DFT results

Q: What does DFT-HSE06 give for hexagonal Ba1 C1 F2 Mg1 O3 (P63/m)?
A: The calculated bandgap energy is 7.8 eV.

Q: What does DFT-HSE06 give for orthorhombic Ge1 Nb1 Ta1 (Fmmm) (uniaxial strain ε = -2% along [001])?
A: The density of states within about 0.2 eV of the Fermi energy is 0.457 states/eV per atom, the strain energy per atom is 6.243 meV per atom and the axial stress under uniaxial loading (tensile positive) is -5.844 GPa.